Compound & Theory & Binding of CH3CN [kJ/mol] & Density [g/cm³] & Largest sphere that passes [Å] \\
\hline
Zr center in a CHA zeosil containing 2 Ge & r²SCAN-D4 & 107 & 1.82 & 3.5 \\